Computed values

Compound  Space group  Case  Method  Remark  Result
PbRhZrLi  No. 216  (110) slab, t_film = 11.5 Å  rMS-RPBEl  -  calculated energy gap 0.0 eV
MoGe₂  No. 180  (0001) slab, t_film = 11.2 Å  MS0  -  electron work function 4.3 eV
Al₅Co₄Mn  No. 123  -  MACE-MPA-0 (machine-learned potential)  -  K_0 157 GPa
Zr₂Hf₆CN₇  No. 47  -  r²SCAN+SOC  -  N(E) within ~0.4 eV of E_F 0.268 states/eV per atom
SnPdAuAg  No. 216  -  PET-OMat-S (machine-learned potential)  -  formation enthalpy -0.2 eV/atom
Ag₄Mg₂Sr  No. 139  (100) slab, t_film = 14.3 Å  HSE06 hybrid DFT  -  calculated energy gap 0.0 eV
AgRuO₃  No. 47  neutral Ru monovacancy, vs. pure elements, 30 atoms/cell  MACE-MPA-0 (machine-learned potential)  -  energy of formation 3.6 eV
CuMoO4-III  P-1  -  HSEsol  not the ground state  calculated energy gap 2.5 eV
AlPd₅Mg₂  No. 55  -  HISS  -  N(E) within ~0.4 eV of E_F 0.169 states/eV per atom
AlAuCa  No. 62  neutral Al antisite on the Ca site, vs. pure elements, 24 atoms/cell  r²SCAN+SOC  doubtful: it includes the strain energy of another functional's geometry  energy of formation 1.7 eV
In₂CuCo  No. 123  -  r²SCAN+rVV10  -  N(E) within ~0.4 eV of E_F 0.373 states/eV per atom; largest atomic spin magnetic moment 1.124 Bohr magnetons
AlHg₂AgSe₄  No. 121  (100) slab, t_film = 15.0 Å  HSE06 hybrid DFT  -  calculated energy gap 1.6 eV
Sn₂YMg  No. 123  Ca substituting for Mg, site fraction 1/8  r2SCAN meta-GGA  -  ΔE_sub -0.5 eV
AuPd  No. 51  -  MACE-MPA-0 (machine-learned potential)  -  average volume per atom 17 A^3/atom
ZnPd₂LaMg  No. 119  neutral Zn antisite on the Pd site, vs. pure elements, 25 atoms/cell  DFT (PBEsol)  -  energy of formation 1.0 eV
Ga₃Pd₂Ca₃Ge  No. 189  (10-10) slab, t_film = 18.8 Å  r²SCAN+SOC  -  N(E) within ~0.2 eV of E_F 0.340 states/eV per atom
PtCs₂SSe  No. 44  Rb substituting for Cs, dopant: Rb, 25%  DFT (PBEsol)  -  calculated widest DOS gap near the Fermi level E_F 1.018 eV; calculated highest occupied to lowest unoccupied eigenvalue gap 1.018 eV
Cr2CoB2  P4/mbm  -  HISS  -  N(E) within ~0.2 eV of E_F 0.224 states/eV per atom; spin polarization near the Fermi level -2.02 %; largest atomic spin magnetic moment 2.210 Bohr magnetons
RuMo₂V₃  No. 123  -  r²SCAN+SOC  doubtful: it includes the strain energy of another functional's geometry  formation enthalpy -0.2 eV/atom
Mo4Ni3  P6/mmm  -  HSE06 hybrid DFT  -  N(E) within ~0.4 eV of E_F 0.813 states/eV per atom; c11 306.2 GPa; c12 363.2 GPa; c13 142.7 GPa; c33 549.6 GPa; c44 96.41 GPa
GdOs2Si2  I4/mmm  -  r2SCAN meta-GGA  -  N(E) within ~0.2 eV of E_F 0.546 states/eV per atom; spin polarization near the Fermi level -11.77 %; largest atomic spin magnetic moment 6.823 Bohr magnetons
Cu₄AlTa  No. 216  -  EAM (force field)  -  average volume per atom 14 A^3/atom
ordered Mg₀.₂₅Cd₀.₇₅S₀.₂₅Te₀.₇₅  No. 160  (11-20) slab, t_film = 6.7 Å  r²SCAN+SOC  doubtful: it includes the strain energy of another functional's geometry  surface energy 0.3 J/m²
SnZrBr6  C2/m  -  DFT-LDA  doubtful: it includes the strain energy of another functional's geometry  formation enthalpy -1.4 eV/atom